Simulation summary

Sn2PbBaO6 (I-42m)
functional: GGA-PBE
E_form: -1.77 eV per atom

Bi2Sb2S3Te3 (Cm)
functional: GGA-PBE
remark: doubtful: it includes the strain energy of another functional's geometry
E_form: -0.17 eV per atom

HfO2 (Pca21)
functional: LAK
E_form: -3.93 eV per atom
measured: HfO2 (phase not stated): formation enthalpy = -1140 kJ/mol (293 K)

CsCl-type CsBr (Pm-3m)
functional: GGA-PBEsol
E_form: -1.90 eV per atom
measured: formation enthalpy = -395 kJ/mol (298 K)

GaVC2 (R3m)
functional: PW91
remark: doubtful: it includes the strain energy of another functional's geometry
E_form: 0.35 eV per atom

Co4Ir2MoW (Amm2)
functional: GGA-PBEsol
E_form: -0.18 eV per atom

VHfO4 (I-4m2), FM spin arrangement
functional: LAK
remark: doubtful: it includes the strain energy of another functional's geometry
E_form: -3.24 eV per atom

MgGeN2 (magnesium germanium nitride) (P3m1)
functional: GGA-PBEsol
remark: doubtful
E_form: -0.50 eV per atom